compound, symmetry, case, functional, remark, result
chalcopyrite AgGaSe2, I-42d, Ga vacancy, HSE06, further charges may be stable, (3-/2-) triple acceptor level above the valence band 1.10 eV; (3-/2-) triple acceptor level below the conduction band 0.34 eV
alpha-quartz silica, P3₂21, F–F complex (F_{O}–F_{O}), HSE06, -, (0/2+) transition level above the valence band 3.37 eV; (0/2+) transition level below the conduction band 4.41 eV; (2-/0) transition level above the valence band 7.11 eV; (2-/0) transition level below the conduction band 0.68 eV
rock-salt strontium selenide, Fm3̄m, Br at the Se position (Br_{Se}), r²SCAN+rVV10 with HSE06 band edges, further charges may be stable, (0/+) donor level above the valence band 3.02 eV; (0/+) donor level below the conduction band 0.05 eV
HfEr₂S₅, Pnma, Al at the Hf position (Al_{Hf}), HSE06, 4f levels left out, (-/+) transition level above the valence band 0.84 eV; (-/+) transition level below the conduction band 1.24 eV
Ba3SrO4, Cmmm, interstitial Ba, HSE06, further charges may be stable, (+/2+) double donor level above the valence band 3.40 eV; (+/2+) double donor level below the conduction band 0.00 eV; (0/+) donor level above the valence band 3.40 eV; (0/+) donor level below the conduction band 0.00 eV
Al₂Ag₂Te₃S, C2, H interstitial (Hᵢ), HSE06, -, (-/+) transition level above the valence band 0.96 eV; (-/+) transition level below the conduction band 1.19 eV
Zn₃SeS₂, Cc, "F at the S position (F_{S}), Wyckoff position 4a (0.39, 0.25, 0.63)", HSE06, -, (-/+) transition level above the valence band 2.39 eV; (-/+) transition level below the conduction band 0.60 eV
NbSbO₄, Pna2₁, Sn at the Sb position (Sn_{Sb}), HSE06, -, (-/+) transition level above the valence band 1.48 eV; (-/+) transition level below the conduction band 2.25 eV
Ti₇LiCs₃O₁₆, P1, missing Li atom (V_{Li}), HSE06, further charges may be stable, (-/3+) transition level above the valence band 0.96 eV; (-/3+) transition level below the conduction band 3.60 eV
Ga₃Cu₃Te₄Se₂, C2, "Mg at the Cu position (Mg_{Cu}), on the 4c site with fractional coordinates (0.04, 0, 0.29)", r²SCAN+rVV10 with HSE06 band edges, -, (0/+) donor level above the valence band 1.30 eV; (0/+) donor level below the conduction band 0.01 eV
BABF (BaAl(BO₃)F₂), P6̄2c, Be at the B position (Be_{B}), HSE06, -, (-/0) acceptor level above the valence band 1.43 eV; (-/0) acceptor level below the conduction band 6.87 eV
chalcopyrite MgGeSb₂, -, antisite Ge on the Sb sublattice (Ge_{Sb}), r²SCAN+rVV10 with HSE06 band edges, -, (-/0) acceptor level above the valence band 0.02 eV; (-/0) acceptor level below the conduction band 0.98 eV
wurtzite beryllium selenide, -, Be self-interstitial (Beᵢ), r²SCAN with HSE06 band edges, -, (2-/-) double acceptor level above the valence band 3.53 eV; (2-/-) double acceptor level below the conduction band 0.59 eV
AgNb3O8, Ibam, "Ag on Nb's site, site 8j at 0.24 0.23 0", HSE06, further charges may be stable, (4-/3-) transition level above the valence band 2.05 eV; (4-/3-) transition level below the conduction band 0.99 eV
Lu2WO6, P212121, "Mg on Lu's site, site 4a at 0.01 0.1 0.47", r²SCAN with HSE06 band edges, -, (-/0) acceptor level above the valence band 1.10 eV; (-/0) acceptor level below the conduction band 3.86 eV
ordered GeTe₀.₈S₀.₂, Imm2, missing S atom (V_{S}), r²SCAN+rVV10 with HSE06 band edges, further charges may be stable, (-/0) acceptor level above the valence band 0.00 eV; (-/0) acceptor level below the conduction band 0.55 eV; (2-/-) double acceptor level above the valence band 0.00 eV; (2-/-) double acceptor level below the conduction band 0.55 eV